Computed values

According to r2SCAN on HSE06 geometries, Y at the Hf position adjacent to W at the Hf position (Y_Hf–W_Hf) in monoclinic hafnia [P21/c] (charge -1, spin 1, about C1 symmetry) has a net spin on all the Hf atoms of 0.09 electrons, a net spin on all the O atoms of 0.46 electrons, a net spin on all the W atoms of 1.46 electrons and a net spin on all the Y atoms of 0.00 electrons.

At the DD-PBE0 on HSE06 geometries level, Y on Hf's site next to a vacancy of O in HfZrO4 [Pc] (polar orthorhombic phase, Hf and Zr in alternate (001) planes, charge 0, spin 1/2, on the O site with 2 Hf and 1 Zr at a mean 2.11 Å, about C1 symmetry) shows a net spin on all the Hf atoms of 0.15 electrons, a net spin on all the O atoms of 0.35 electrons, a net spin on all the Y atoms of 0.19 electrons and a net spin on all the Zr atoms of 0.30 electrons.